Calculated properties

Calculations on the hafnium zirconium oxide HfZrO₄ (space group #12) (ordered C2/m structure with 25% unlike-atom pairs) with HSE06@PBE yield a theoretical band gap of 6.03 eV.

With PBE, we obtain for a 2D sheet of gallium sulfide GaS (keeping the GaSe lattice) a theoretical band gap of 1.28 eV.

Calculations on MgScPtSi (space group P63mc) (-4.5% uniaxial strain along [1-100]) with PBE yield a theoretical band gap of 0.00 eV.

Calculations on In₃AlP₂As₂ (space group #8) (-1% equibiaxial strain in (001)) with HSE06@PBE yield a theoretical band gap of 1.38 eV.

With LDA, we obtain for intermetallic PbSnBi₂ (space group #156) (+0.75% equibiaxial strain in (0001)) a theoretical band gap of 0.00 eV.

Calculations on Al₂AsSb (space group #156) (uniaxially strained by +2% along [1-100]) with r2SCAN yield a theoretical band gap of 0.72 eV.

Calculations on tetragonal PbTiO3 (space group P4mm) with WC yield a theoretical band gap of 1.88 eV.

With r²SCAN+D3(BJ), we obtain for As₄SeS (space group #7) (P = 3 GPa) a theoretical band gap of 0.00 eV.

Calculations on Co9PtNi2 (space group P4/mmm) (+3% biaxial strain in the (001) plane) with PBEsol yield a theoretical band gap of 0.00 eV.

Measurements on V2O5 (Pmmn) find a band gap of 2.23 eV. Calculations on delta-V₂O₅ with HSE06 yield a theoretical band gap of 2.52 eV.

With WC, we obtain for the cadmium zinc mercury telluride Cd₄ZnHgTe₆ (space group #6) (uniaxially strained by +2.25% along [010]) a theoretical band gap of 0.25 eV.

Calculations on a 2D sheet of indium sulfide InS (in-plane uniaxial ε = +1.6%, ⊥ shortest lattice translation, other dimensions kept constant) with r²SCAN+D4 yield a theoretical band gap of 1.99 eV.